First-principles data

| Formula | Symmetry | Method | Electronic DOS in a window of about ±0.2 eV centered on the Fermi energy [states/eV per atom] | Spin polarisation near the Fermi level [%] | Largest on-site spin moment [μB] |
|---|---|---|---|---|---|
| Co3PtCu3 | R3m | AM05 | 1.032 | -68.02 | 1.716 |